SiH2I* ⟶ SiH2* + I* dissociation on the mixed Ru/Si-terminated (110) facet of RuSi (CsCl type) by r²SCAN+rVV10//rev-vdW-DF2 (remark: not checked against measurements) → reaction energy E_rxn, non-interacting separate adsorbates -0.09 eV
antipolar Pbca polymorph of ZrO2 containing 3.12% scandium in its cation sublattice and 1.56% fluorine in its anion sublattice, stress-free, Zr31ScO63F SQS supercell, one configuration by GGA-PBEsol (remark: not checked against measurements) → computed Eg (counting any defect levels) 3.80 eV
model structure 2 for the SiO2-on-Si(001) system, O atom (bonded to 2 Si at 1.62 to 1.63 Å with an angle of 149°; 3.3 Å from the defect's centre; 0.6 Å into the amorphous SiO2 from the interface) at a Si dangling bond (backed by three Si, a centre of the Pb family) (charge 0; spin moment 1 μB; 1.1 Å into the Si from the interface) in a stack by HSE (remark: one small model of the interface) → net charge on O from ground-state IAO population analysis -0.90 e
O_i in amorphous InGaZnO4 with a low mass density of 5.24 g/cm³, site where it relaxes to a peroxide ion in the 0 charge state, one O coordinated to In at 2.14 and 2.15 Å, the other to Zn at 2.04 Å and In at 2.28 Å, Fermi level at the CBM, relative to ½O2 by DD-PBE0 (remark: a learned potential made the glass; not checked against measurements, and a related check on crystals missed; a single hole may be bound too weakly; one site in one model) → ΔEf (charge -1) -0.25 eV
bond scission of adsorbed Al(CH3)2Cl2 that gives Al(CH3)Cl2* and CH3* on the Al-terminated (110) surface of Al3Ta by rev-vdW-DF2 (remark: this method missed its lab check; a lower path, on which other bonds change too, may exist) → forward activation barrier from the adsorbed reactant 1.09 eV
gaseous GeMeI2⁺, cation of: diiodo(methyl)germanium by ωB97M-V//ωB97X-D3(BJ) → ground-state spin multiplicity (2S + 1) 1
zinc blende indium arsenide, F_As by DD-RSH-CAM (remark: this charge state isn't settled) → closest fluorine–indium distance, charge state +2 2.21 Å, off-center displacement of F (charge state +2) 0.81 Å, closest fluorine–indium distance, charge state 0 2.19 Å, off-center displacement of F (charge state 0) 1.16 Å
CoSi (P213), Pd on Co's site by LAK + defect scattering theory (remark: not checked against measurements; only the initial slope, as a whole at.% may add far less; may not be converged with the cell's size) → residual resistivity per atomic percent in the dilute limit 74.5 μΩ cm per at.%